Simulation summary

When the (100) Ga3PAs2 surface (I-4m2) (4.0 Å film) is calculated with HSE06@PBE, the calculated electronic band gap is 2.26 eV.
We ran r2SCAN on a freestanding sheet of Sn2ZrPtTe2S2Se4 and found that its calculated electronic band gap is 0.49 eV.